Computed values

| Crystal | Space group | System | lab value | Method | Remark | K$_{0}$ [GPa] |
|---|---|---|---|---|---|---|
| Ba2CaNbSe6 | C2/m | - | - | GGA-PBEsol | - | 47 |
| PtTa$_{2}$W | P4/mmm | at the lattice parameters of WMo$_{2}$Pt | - | PET-OMAD-S (machine-learned potential) | - | 380 |
| Pd$_{3}$S$_{4}$SeTe | R3 | - | - | rVV10 | - | 60 |
| IMgNaTe | P3m1 | - | - | GGA-PBEsol | - | 23 |
| AlVO$_{4}$ (aluminium vanadate) | Cmcm | - | - | PET-MAD-S 1.6 (machine-learned potential) | - | 121 |
| Cu$_{2}$Y$_{3}$Zn | P4/mmm | - | - | HSE | - | 65 |
| CaScTaIr2 | I-4m2 | - | - | PET-MAD-S 1.6 (machine-learned potential) | - | 117 |
| BaTiNb2O8 | C2/m | - | - | SevenNet-l3i5+D3(BJ) (machine-learned potential) | - | 37 |
| MoTa$_{2}$W$_{2}$ | I4mm | - | - | GGA-PBEsol | - | 269 |
| Au$_{2}$CuNi | Pmmm | - | - | HSE | - | 154 |
| AgNaTe | P6$_{3}$/mmc | - | - | GGA-PBEsol | - | 31 |
| Cd$_{5}$Rb | P6/mmm | - | - | GGA-PBEsol | - | 33 |
| InO$_{8}$W$_{2}$Y | P$\bar{3}$m1 | - | - | GGA-PBEsol | - | 33 |
| As$_{3}$CdMgSbSi$_{2}$ | P1 | - | - | PET-OMAD-S (machine-learned potential) | - | 58 |
| Ca$_{4}$GeMg$_{4}$Sn$_{3}$ | I4mm | - | - | HSE | - | 43 |
| BaAuSi3 | I4mm | - | - | GGA-PBEsol | - | 88 |
| InAl2P2Bi | I-4m2 | - | - | GGA-PBEsol | - | 63 |
| hcp titanium | - | - | bulk modulus 105.1 GPa (α (hcp)) | r²SCAN | - | 117 |
| CuLaMg$_{2}$P$_{3}$ | P6$_{3}$/mmc | - | - | GGA-PBEsol | - | 70 |
| ScPtBi | F-43m | - | - | r²SCAN | - | 109 |
| AuTiW | P$\bar{3}$m1 | - | - | GGA-PBEsol | - | 204 |
| KRbSe | F$\bar{4}$3m | - | - | GGA-PBEsol | - | 16 |
| GeNi$_{3}$Si$_{2}$Ti$_{3}$ | P$\bar{6}$2m | - | - | PET-OMat-S (machine-learned potential) | - | 160 |
| Ca$_{4}$FeMnN$_{4}$ | Cm | - | - | MACE-MPA-0 (machine-learned potential) | not the ground state | 73 |
| TiSiO4 | Cmmm | - | - | GGA-PBEsol | - | 257 |
| Ti6InGaN2 | Fm-3m | - | - | PET-OMAD-S (machine-learned potential) | - | 150 |
| IrO$_{4}$Ru | P$\bar{4}$2$_{1}$m | 2/2 superlattice | - | GGA-PBEsol | - | 293 |
| BeMg$_{2}$Te$_{6}$Zn$_{3}$ | P3m1 | - | - | GGA-PBEsol | - | 46 |
| Li$_{2}$MgSSe$_{3}$Si | Cm | - | - | GGA-PBEsol | - | 39 |
| Bi2In2SO5 | P1 | - | - | MACE-MPA-0 (machine-learned potential) | - | 80 |
| Co$_{5}$Mo$_{2}$Pt | Amm2 | - | - | EAM (force field) | doubtful: it relaxed to a cell whose proportions differ from the given one's by over 8% | 167 |
| C$_{3}$PZr$_{4}$ | Pm$\bar{3}$m | - | - | r²SCAN | - | 199 |